cubic PtLi2H6 (Fm-3m) | DD-RSH-CAM | calculated electronic band gap: 4.6 eV
trigonal Al3Ga2InAs6 (P3m1) | LDA | calculated electronic band gap: 0.4 eV